Simulation summary

According to r2SCAN, substitutional beryllium on the silicon site (Be_Si) in 3C-silicon carbide (F-43m, no. 216) (charge state -2) has an on-site force constant of Be (in any direction) of 10.3 eV/Å².
At the ωB97M-V/C-PCM//B3LYP-D4 level, the aqueous oxidation of the Si-Si bond of Si(SiH3)(CH3)(OH)-SiH3 (a cluster model of silicon with carbon) by H2O2 (reactants plus 3 explicit H2O, etchant conc. 1 M, multistep oxidative route) (remark: this method missed its lab check) shows a Gibbs energy of the reactant complex relative to the separated reactants (25 °C) of 24.2 kJ/mol, a Gibbs energy of the first transition state relative to the separated reactants (Si-O forms and 2 H transfers, 25 °C) of 113.5 kJ/mol, a Gibbs energy of the intermediate relative to the separated reactants (adduct, 25 °C) of 105.2 kJ/mol, a Gibbs energy of the second transition state relative to the separated reactants (Si-O forms, Si-Si breaks, O-O breaks and 2 H transfers, 25 °C) of 122.9 kJ/mol and a Gibbs energy of the product complex relative to the separated reactants (25 °C) of -518.4 kJ/mol.
According to r2SCAN+rVV10, the short-circuited Ru(0001)/Pca2_1-ZrO2(111)/Ru(0001) heterostructure (monodomain layer 6 cation planes thick, abrupt junctions, hcp Ru strained to be commensurate with it, P taken as the difference from cubic fluorite) (remark: this method missed its lab check; includes any change in the interface's bonding) has a change in the electron barrier on polarization switching (pointing away from the electrode minus toward it) of -0.23 eV, a change in the electron barrier on polarization switching (pointing away from the electrode minus toward it, scaled to a thick film) of -0.20 eV and an effective screening length of -0.028 Å.
At the rev-vdW-DF2 level, atomic F on the Si-terminated C54-TiSi2(111) surface (axes a < b < c, 1.5 F atoms/nm², most stable site) (remark: the clean surface is partly reconstructed) shows a vibrational frequency of F in the fixed host (lowest of three modes) of 96 cm⁻¹, a vibrational frequency of F in the fixed host (middle of three modes) of 107 cm⁻¹ and a vibrational frequency of F in the fixed host (highest of three modes) of 585 cm⁻¹.
At the rev-vdW-DF2 on r2SCAN+rVV10 geometries level, the reaction Si-N + H2O → Si-OH + H-N of one molecule with one Si-N bond in hydrogenated amorphous silicon carbon nitride (SiCN:H) with 39 at.% H (model composition Si36N22C28H54) (one site selected as typical, initial bond length 1.77 Å, attacked Si linked to 1 N and 3 C, leaving-group N to 3 Si at 113° and 119° to the bond being broken) (remark: the same calculation in r2SCAN+rVV10 missed its lab check on reaction energies; the glass is a bond-switching model) shows a reaction energy (from the free gas and the empty glass, negative if favourable) of 0.41 eV.
According to r2SCAN + spin-orbit coupling + Boltzmann transport with a constant mean free path, LaRu4B4 (P42/n, no. 86) (at the r2SCAN equilibrium geometry) (remark: not checked against measurements) has a transverse orbital magnetoresistance Δρ/ρ (averaged over three axes, with field times mean free path at 100 T nm) of 2.0 %, a transverse orbital magnetoresistance Δρ/ρ (averaged over three axes, with field times mean free path at 1000 T nm) of 49 %, a longitudinal orbital magnetoresistance Δρ/ρ (averaged over three axes, with field times mean free path at 100 T nm) of 0.80 % and a longitudinal orbital magnetoresistance Δρ/ρ (averaged over three axes, with field times mean free path at 1000 T nm) of 16 %.
At the PBEsol at r2SCAN's lattice level, interstitial C in diamond cubic Si (Fd-3m) (charge +1, C2v symmetry) shows a bond length C-Si (the shortest at the defect, 64-site cell) of 1.777 Å.
At the rev-vdW-DF2 level, cyclo[CH2CH2CHCHCH]* dissociation to CpH* and H* over Ni/Si-terminated NiSi(111) shows a C-H distance in the transition state (breaking bond) of 1.81 Å, a magnitude of the transition state's imaginary frequency (rigid slab) of 806 cm-1, a net Bader charge on the adsorbate in the transition state of -1.88 e and a zero-point correction to the forward barrier of -0.17 eV.
According to PBEsol on r2SCAN geometries, an O vacancy (2.0 Å into the amorphous HfO2 from the electrode's outer plane; nearest its centre are O at 1.7 Å, Hf at 1.7 Å and Hf at 1.8 Å) in a stack of amorphous HfO2 sandwiched between TiN(001) electrodes (remark: atoms' shifts narrowly missed their lab check; one small model of the interface; the stack has a lower, rebuilt form) has an initial-state O 1s binding-energy shift caused by the defect (one atom 3.5 Å from the defect's centre) of -0.06 eV and an initial-state Ti 2p binding-energy shift caused by the defect (one atom 3.6 Å from the defect's centre) of -0.07 eV.
At the r2SCAN on r2SCAN+rVV10 geometries level, a free-standing (111) film of 5 cation layers cut from monoclinic (P21/c) HfO2 (at +1.5% biaxial strain, bare) (remark: not checked against measurements) shows a surface energy (mean of both faces, relative to the equally strained crystal) of 1.55 J/m2, an energy relative to the bulk monoclinic (P21/c) phase without strain of 492.8 meV per cation, an energy of the equally strained crystal that it was cut from relative to the bulk monoclinic (P21/c) phase without strain of 9.9 meV per cation and a magnitude of the difference between its faces' vacuum levels of 0.00 eV.
According to rev-vdW-DF2, *Al(N(CH3)2)2Br → *Al(N(CH3)2)Br + *N(CH3)2 over γ-TiAl(110) (Al-terminated) (remark: this method missed its lab check) has an activation barrier from the adsorbed reactant of 0.80 eV and an energy of the transition state relative to the gas-phase reactant of -2.07 eV.
At the transition-state theory on ωB97M-V//r2SCAN+rVV10 level, bis(cyclopentadienyl)dihydridomolybdenum adsorbed on hydroxylated monoclinic ZrO2(-111), with 4.5 bridging OH per nm² (1.33 nm² cell, gas at 10 Pa) (remark: not checked against measurements; includes a rearrangement of the surface) shows a log10 of the equilibrium fractional coverage by the intact molecule, ignoring reactions (250 °C) of -3.4.
At the HSE06 level, V_O defect in the interface region of a-HfO2 on a-In3GaZn2O8 (layer: amorphous In3GaZn2O8, distance from interface 1: 1.7 Å, bonded atoms: 1 Ga + 2 In + 1 Zn) (remark: one site in one model; a metastable level; the glass itself may hold the carrier; this method missed its lab check) shows a transition level above valence band of amorphous In3GaZn2O8 (+1/0) of 1.43 eV, a transition level below conduction band of amorphous In3GaZn2O8 (+1/0) of 0.83 eV, a transition level above valence band of amorphous HfO2 (+1/0) of 1.77 eV and a transition level below conduction band of amorphous HfO2 (+1/0) of 3.78 eV.
At the rev-vdW-DF2 level, MoO((CH3)3CN) on Mo(110) (remark: a ligand is bound by another atom than usual) shows a net Bader charge on the adsorbate of -1.74 e, a work function change on adsorption (one adsorbate per 1.12 nm²) of -1.02 eV and a highest harmonic wavenumber of the adsorbate of 3002 cm-1.
At the r2SCAN+rVV10 level, a single Ru adatom on Co(0001) with Zr in a quarter of its top layer (remark: this method missed its lab check on metal adatoms; the added element's arrangement is assumed) shows an adsorption energy from the free atom (negative if bound) of -5.764 eV.
At the r2SCAN (VASP) level, substitutional Se solute on the P site at a coherent (111) twin boundary in gallium phosphide (F-43m, no. 216) (rotational twin, q = +1, referenced to the corresponding bulk site on the polar fault's low-energy side) (remark: not checked against measurements; uncertain by about 0.005 eV from the potential step across the fault) shows a site energy (1.2 Å from the fault's middle towards the cation face, in hexagonal stacking) of -0.026 eV, a site energy (2.0 Å from the fault's middle towards the anion face, in cubic stacking) of -0.001 eV, a site energy (4.3 Å from the fault's middle towards the cation face, in cubic stacking) of 0.004 eV, a site energy (5.1 Å from the fault's middle towards the anion face, in cubic stacking) of -0.001 eV and a site energy (7.5 Å from the fault's middle towards the cation face, in cubic stacking) of 0.003 eV.